Computed values

| Formula | Symmetry | Case | Functional | Remark | Result |
|---|---|---|---|---|---|
| CdNb₂C | P6₃/mmc, #194 | - | HSE06 hybrid DFT | - | lowest optical-branch frequency at the BZ center (negative for an imaginary mode) 61.55 cm-1 |
| Zn₃Cd₄S₆Se | R3m, #160 | under 2 GPa | r²SCAN0 | - | calculated minimum direct band gap 2.771 eV |
| V₃TiC₂P₂ | P3m1, #156 | - | DFT (PBEsol) | - | bulk modulus B_0 233 GPa |
| AgBi3O6 | P2/m | - | MACE-MPA-0 (machine-learned potential) | - | lowest optical-branch frequency at the BZ center (negative for an imaginary mode) 50.24 cm-1 |
| AuIrTi₄ | P4/mmm, #123 | - | DFT (PBEsol) | - | cell volume per atom 15.8 Å^3/atom |
| Hg2SiTe4 | I-42m | - | DFT (PBEsol) | without LO-TO splitting | ω_max(Γ) 354 cm-1 |
| BaTiF₆ (barium fluorotitanate) | Cmme, #67 | - | r2SCAN meta-GGA | doubtful | m_e* 5.64 m₀ |
| SnGe₂C | Pmm2, #25 | - | DFT-LDA | - | near-Fermi-level density of states (DOS, window half-width ≈ 0.4 eV) 0.237 states/eV per atom |
| AuCu2SbS4 | I-42m | +2% uniaxial strain along [001] | r2SCAN meta-GGA | - | cell volume per atom 20.7 Å^3/atom |
| In₂B₃P₄As | R3m, #160 | - | DFT (PBEsol) | - | cell volume per atom 16.0 Å^3/atom |
| VZrS₃Se | P3m1, #156 | - | r²SCAN+rVV10+SOC | - | net magnetic moment μ 0.17 μB/atom |
| TlIrNbLi | F4̄3m, #216 | - | DFT (PBEsol) | doubtful | average high-frequency dielectric constant 25.84; directionally averaged lattice thermal conductivity κ_L at 300 K 6.523 W/(m·K); average lattice thermal conductivity of the isotopically pure crystal at 300 K 6.548 W/(m·K); n_∞ (orientational average) 5.083 |
| Ca2WSeO8 | I-4 | - | revTPSS | doubtful: it includes the strain energy of another functional's geometry | formation enthalpy -2.10 eV/atom |
| RuPtAl2 | Pmmm | - | optB88-vdW | - | cell volume per atom 14.3 Å^3/atom |
| Cd3HgTe4 | P3m1 | - | r2SCAN meta-GGA | - | cell volume per atom 35.3 Å^3/atom |
| CaZnGe | P4/nmm | - | DFT (PBEsol) | - | formation enthalpy -0.53 eV/atom |